We ran revTPSS on ZnSe2 (Fm-3m, cubic) and found that its calculated E_gap is 0.00 eV.